Calculations on MgVO2 (I41/amd, tetragonal) with r2SCAN yield a formation energy per atom of -2.59 eV atom⁻¹.
Calculations on a Mg2Zn2InNS4(010) slab (Pca21, orthorhombic) with r2SCAN yield a surface energy σ of 0.49 J/m^2.
Calculations on TiNBr on TeO2 with r2SCAN+rVV10 yield a binding energy per unit area of 12.4 meV/Å^2, an interlayer separation of 3.11 Å and a potential step due to the interface dipole of -0.00502 eV.
Calculations on hexagonal Mg(0001)/antifluorite K2Te(111) with r2SCAN+rVV10 yield a minimum distance across the interface d_min of 2.90 Å and an interface dipole potential step ΔV of 1.37 eV.
Calculations on Pm-3m ScPt3(100) on R3m CsGeI3(11-20), fit 2 with r2SCAN+rVV10 (remark: this method failed a lab check: work of separation) yield a work of separation of 1.37 J/m^2.
Calculations on P63/mmc BN(0001) on P-4m2 Ga2AsP(100) [zincblende (110)] with r2SCAN+rVV10 yield a work of separation of 0.265 J/m^2, a minimum distance across the interface d_min of 3.35 Å and an interface dipole potential step ΔV of -0.229 eV.
Calculations on rhombohedral ScCl3(0001)/monoclinic V2O5(001) with r2SCAN+rVV10 yield a work of separation of 0.154 J/m^2, a minimum distance across the interface d_min of 3.14 Å and an interface dipole potential step ΔV of -0.0158 eV.
Calculations on cubic BeS(110) contacted by cubic ScAl3(110) with r2SCAN+rVV10 with HSE06 band edges (remark: this method failed a lab check: a barrier's change between two metals on one substrate) yield a barrier height Φ_Bn of 1.36 eV and a barrier height Φ_Bp of 2.72 eV.